rev-vdW-DF2 gives the reaction Ru(C2H5)Cp(CO)* → Ru(C2H5)(CO)* + (Cp)* on Ru(10-11) (remark: this method missed its lab check; a bond is so stretched that an adsorbate may be little more than its pieces; the barrier may be far too high, as the path may not begin at the reactant's lowest pose; the path may not begin at the reactant's pose) a forward activation barrier from the adsorbed reactant of 0.91 eV.
r2SCAN + T-matrix and Boltzmann transport gives Mg(Si) in 4H-CSi (4H polytype, quasi-cubic (k) Si site, charge -2, no free-carrier scattering, 1e20 defects/cm³) (remark: this method missed its lab check on dopants that give free carriers; the defect's scattering is probably a little low) an average inverse phonon lifetime due to defects at 2 THz of 0.077 ns⁻¹, an average inverse phonon lifetime due to defects at 3 THz of 0.38 ns⁻¹, an average inverse phonon lifetime due to defects at 4 THz of 1.3 ns⁻¹, an average inverse phonon lifetime due to defects at 6 THz of 13 ns⁻¹, an average inverse phonon lifetime due to defects at 8 THz of 120 ns⁻¹ and an average inverse phonon lifetime due to defects at 12 THz of 59 ns⁻¹.
HSE06 ΔSCF on r2SCAN geometries gives an O atom (neighbours Ga at 1.84 Å (which has 4 O), Ga at 1.96 Å (5 O), In at 2.11 Å (5 O); 2.43 Å from the defect) at an O vacancy (charge +2; the missing O was bonded to 1 In, 1 Ga and 1 Zn; nearest metals In at 2.5 Å, Zn at 2.7 Å, Ga at 2.8 Å, Zn at 3.0 Å and In at 3.1 Å) in low-density a-InGaZnO4 (ρ = 5.24 g/cm³) (remark: not checked against measurements; a learned potential made the glass; without the cell's charged background, about 0.2 eV higher per unit of positive charge) an O 1s chemical shift in binding energy, referenced to the average of all O sites in the defect-free film of 0.89 eV.
HSE06 gives Na(i) in Al5O12Y3 garnet (remark: a lower state may be missing; the carriers may be the host's own; this method missed its lab check on levels) a photoluminescence linewidth at 300 K for recombination of a valence-band hole with the defect in charge state 0 of 0.66 eV.
optB88-vdW//r2SCAN+rVV10 gives the reaction Ru(chd)(CO)3 → Ru(chd)(CO)2* + CO (Ru(chd)(CO)3 = tricarbonyl(1,3-cyclohexadiene)ruthenium) on Cu2O(100) with a bridging OH density of 5.6 nm⁻², as a model of the native oxide on Cu (1.43 nm² cell) (remark: not checked against measurements) a reaction energy from the separated reactants to the adsorbed products of 0.05 eV, a reaction energy between isolated reactants and isolated products of 0.69 eV, a reaction energy including product desorption, relative to the separated reactants, with the surface annealed of 0.49 eV and a desorption energy E_des of the gas-phase product of 0.64 eV.
RPBE//rev-vdW-DF2 predicts that the reaction Ti(CH3NCH2)(N(CH3)2)3* → Ti(N(CH3)2)3* + CH3NCH2* on Si-terminated C54-TiSi2(111) (remark: the surface itself rearranges) has a forward activation barrier from the adsorbed reactant of 1.17 eV.
HSE06 (partly with r2SCAN force constants) + T-matrix and Boltzmann transport predicts that Zr(Si) in beta-N4Si3 (neutral, 1e20 defects/cm³, averaged over directions) (remark: the same calculation in r2SCAN missed its lab check; may not be converged in the phonon mesh; this method makes the pure crystal's conductivity far too high; a defect's relative effect may be much too large) has a suppression of the phonon thermal conductivity at 300 K of 67 %.
scalar-relativistic PBE0 gives an isolated pair of neutral Se and Ru atoms (lowest electronic state found, classical scattering by the repulsive part of the potential, by centre-of-mass energy) (remark: not checked against measurements) a MTCS at 100 eV of 4.44 Å², a MTCS at 300 eV of 2.89 Å², a MTCS at 1000 eV of 1.56 Å² and a MTCS at 3000 eV of 0.829 Å².
PBEsol predicts that a substitutional Mn dopant in cubic diamond (C) (charge +1, 2 unpaired electrons) (remark: from a small supercell, whose images affect the defect strongly) has an isotropic on-site force constant of Mn of 34.9 eV/Å².
r2SCAN+rVV10 gives the reaction O-H* + GaMe3 → O-GaMe2* + CH4 (first ligand exchange) on hydroxylated wurtzite ZnO(0001) surface with a bridging OH density of 5.6 nm⁻² (1.08 nm² cell) (remark: the polar slab has an unscreened field) a transition-state interatomic distance of the H–C bond made in the reaction of 1.29 angstrom, a transition-state interatomic distance of the Ga–O bond made in the reaction of 1.88 angstrom, a transition-state interatomic distance of the O–H bond broken in the reaction of 1.39 angstrom, a transition-state interatomic distance of the Ga–C bond broken in the reaction of 2.31 angstrom and a lower limit of the transition-state imaginary frequency of 868 cm⁻¹.
r2SCAN-D4//PBE0-D3(BJ) predicts that the gas-phase reaction Co(acac)3 + H2 → CoH(acac)2 + Hacac (acac: acetylacetonato) (remark: not checked against measurements) has a ΔH_298K for the reaction of 116.4 kJ mol⁻¹.
r2SCAN+rVV10 gives bulk ferroelectric Hf0.5Zr0.5O2 (Pca2_1) (ordered alloy, at -1% biaxial strain in its (001) plane) (remark: not checked against measurements) an edge a of its 12-atom cell of 5.193 Å, an edge b of its 12-atom cell of 4.985 Å and an edge c of its 12-atom cell of 5.091 Å.
PBE0-D3(BJ)//ωB97X-D3(BJ) predicts that the gas-phase dissociative electron attachment e⁻ + GeO(OH)2 → GeO(OH)⁻ + OH (remark: not checked against measurements) has a thermodynamic energy threshold E_thr at 0 K of 0.91 eV.
HSE06-D3(BJ)//r2SCAN+rVV10 gives the reaction GeH2* → GeH* + H* (decomposition of an adsorbed fragment; the group's H moves to a surface Ge atom that is two bonds from its site) bridging the two atoms of one dimer (Ge and Ge) on Si(001) 2×1 surface with the first layer replaced by Ge, without co-adsorbates (2.36 nm² cell) (remark: r2SCAN+rVV10 missed its lab check on barriers; a lower path may exist; a state with two lone dangling bonds may have a lower, spin-polarized form) an activation energy barrier (Ea) of 1.18 eV and a reverse barrier of 1.20 eV.
r2SCAN on HSE06 geometries predicts that the V(O)-In(Hf) complex in monoclinic HfO2 (charge +2, spin 1/2, on the O site with 3 Hf at a mean 2.08 Å, about C1 symmetry, nucleus: Hf with 7 O at 2.04 to 2.27 Å, 2.27 Å from the atom with the most spin) has an integrated spin magnetization in the atom's Voronoi volume of -0.012 electrons.
ωB97M-V/SMD//B3LYP-D4 gives aqueous-phase Ta–N bond scission by F⁻ in the model cluster TaO(OH)2-NHTaO(OH)2 for the oxidised surface of tantalum nitride (3 further explicit waters, etchant at 1 mol/L, a path on which the metal first binds the new group) (remark: this method missed its lab check; includes the metal's uptake of water; the metal may hold too few waters; forms with a further bridge, which can be much lower, were left out) a G(reactant complex) − G(separated reactants) at 25 °C of -71.9 kJ mol⁻¹, a relative Gibbs energy of TS1 (Ta-F bond forming and H transfer, 25 °C, separated reactants taken as zero) of -60.0 kJ mol⁻¹, a Gibbs free energy of the intermediate (bond intact, new non-water ligand on the metal) relative to the separated reactants at 25 °C of -148.6 kJ mol⁻¹, a free energy of the second transition state (Ta–N bond breaking) relative to the isolated reactants at 25 °C of -99.0 kJ mol⁻¹ and a Gibbs energy ΔG of the post-reactive complex relative to the reactants at infinite separation (25 °C) of -167.8 kJ mol⁻¹.